Calculated properties

Within SevenNet-l3i5 (machine-learned potential), CsCl-type ScCu(110) surface (film 4.6 angstroms in thickness) is found to have an E_surf of 0.90 J/m2.

Within DFT (PBE), the (010) surface of TiB (Pnma) (4.6 Å film) (remark: doubtful: it includes the strain energy of another functional's geometry) is found to have an E_surf of 3.12 J/m2.

Within PET-OMat-S (machine-learned potential), rutile VO2(001) surface (P42/mnm) (film 5.6 angstroms in thickness) is found to have an E_surf of 1.23 J/m2.

Within DFT (PBEsol), the (010) face of zuktamrurite (FeP2) (film 16.8 angstroms in thickness) (remark: doubtful) is found to have an E_surf of 2.07 J/m2.

Within DFT (PBEsol), FeCoNi2B2(110) surface (Fmm2) (film 5.4 angstroms in thickness) is found to have an E_surf of 2.90 J/m2.

Re2B(101) surface (I4/mcm) (film 3.5 angstroms in thickness) was studied in DFT-LDA, where its E_surf equals 3.66 J/m2.

Within DFT (PBE), IrO2(100) surface (P42/mnm) (film 11.3 angstroms in thickness) is found to have an E_surf of 1.92 J/m2.

HfTa2C3(10-10) surface (P-3m1) (film 8.3 angstroms in thickness) was studied in MACE-MPA-0 (machine-learned potential), where its E_surf equals 3.39 J/m2.

HgZn2SeTe2(11-20) surface (P3m1) (film 6.4 angstroms in thickness) was studied in DFT (PBE) (remark: doubtful: it includes the strain energy of another functional's geometry), where its E_surf equals 0.22 J/m2.

Within PET-MAD-S 1.6 (machine-learned potential), K2ClI(11-20) surface (R-3m) (film 11.4 angstroms in thickness) is found to have an E_surf of 0.23 J/m2.

Within DFT (PBEsol), cubic SrF2(311) surface (film 13.9 angstroms in thickness) (remark: doubtful: the cell's symmetry or starting geometry may have kept it from a lower structure) is found to have an E_surf of 0.92 J/m2. In experiments on SrF2 (fluorite, Fm-3m), the surface energy is 0.42 J/m² (controlled cleavage).

Within MACE-MPA-0 (machine-learned potential), VTiO4(100) surface (Cmmm) (film 6.5 angstroms in thickness) is found to have an E_surf of 0.21 J/m2.

RuIr(11-20) surface (P-6m2) (film 8.1 angstroms in thickness) was studied in PW91 (remark: doubtful: it includes the strain energy of another functional's geometry), where its E_surf equals 3.49 J/m2.

Within DFT (PBEsol), Zn5S4Te(100) surface (I-4m2) (film 7.8 angstroms in thickness) (remark: doubtful: the cells may differ in a second way, such as a distortion that only some of them made, so their differences needn't come from the stated change) is found to have an E_surf of 0.42 J/m2.

Within DFT (PBE), CoPdNi(11-20) surface (P3m1) (film 3.9 angstroms in thickness) is found to have an E_surf of 1.83 J/m2.

Within r2SCAN meta-GGA, Ge2BiSbTe5(010) surface (Cm) (film 6.1 angstroms in thickness) is found to have an E_surf of 0.10 J/m2.

Within r²SCAN+SOC, rock-salt HfC(001) surface (film 13.9 angstroms in thickness) is found to have an E_surf of 1.87 J/m2. Experimentally, HfC (phase not stated) has a mean surface energy of 2.13 J/m² (1723 K, multiphase equilibrium).

The (11-20) surface of CdZnS2 (R3m) (5.9 Å film) was studied in Stillinger-Weber (force field), where its E_surf equals 1.02 J/m2.

L10 CoPt(110) surface (film 7.5 angstroms in thickness) was studied in DFT (PBEsol), where its E_surf equals 2.58 J/m2.

Within DFT (PBEsol), Zn2BVAs4(100) surface (I-4) (film 13.4 angstroms in thickness) is found to have an E_surf of 0.97 J/m2.

Within DFT-LDA, w-BN(11-20) surface (P63mc) (film 5.1 angstroms in thickness) (remark: doubtful: it includes the strain energy of another functional's geometry) is found to have an E_surf of 2.65 J/m2.

Within DFT (PBE), γ-TaNO(100) surface (film 18.7 angstroms in thickness) (remark: doubtful: it includes the strain energy of another functional's geometry) is found to have an E_surf of 0.95 J/m2.

Y3Al2(100) surface (P42/mnm) (film 8.2 angstroms in thickness) was studied in r2SCAN meta-GGA (remark: doubtful: it includes the strain energy of another functional's geometry), where its E_surf equals 1.30 J/m2.

The (110) surface of Nb2RuPt (P4/mmm) (8.1 Å film) was studied in PET-OMat-S (machine-learned potential), where its E_surf equals 2.15 J/m2.

Within r²SCAN+rVV10, Hg3Zn2CdS3Se3(10-10) surface (P31m) (film 6.2 angstroms in thickness) (remark: doubtful: it includes the strain energy of another functional's geometry) is found to have an E_surf of 0.40 J/m2.

Within rev-vdW-DF2, GeMg2Se3(11-20) surface (P-3m1) (film 3.9 angstroms in thickness) (remark: doubtful: it includes the strain energy of another functional's geometry) is found to have an E_surf of 0.45 J/m2.

The (001) surface of ScAlO3 (C2/m) (19.2 Å film) was studied in DFT (PBEsol) (remark: doubtful: it includes the strain energy of another functional's geometry), where its E_surf equals 1.03 J/m2.

Within SevenNet-l3i5 (machine-learned potential), MnS2(001) surface (Pa-3) (film 10.9 angstroms in thickness) is found to have an E_surf of 0.73 J/m2.

NiAs-type PdSb(10-10) surface (film 10.6 angstroms in thickness) was studied in PET-MAD-S 1.6 (machine-learned potential), where its E_surf equals 0.71 J/m2.

Within ADP (force field), Ni(001) surface (Fm-3m) (film 8.8 angstroms in thickness) is found to have an E_surf of 2.17 J/m2. Experimentally, Ni (Fm-3m) has a mean surface energy of 1.94 J/m² (at melting point, in vacuum, zero creep).

Within DFT-LDA, trigonal Te(0001) surface (film 9.9 angstroms in thickness) is found to have an E_surf of 0.56 J/m2.

Within PW91, the (100) face of rutile (TiO2) (film 6.9 angstroms in thickness) (remark: doubtful: it includes the strain energy of another functional's geometry) is found to have an E_surf of 0.74 J/m2. When TiO2 (rutile, P42/mnm) is measured, the mean surface energy is 2.2 J/m² (surface enthalpy).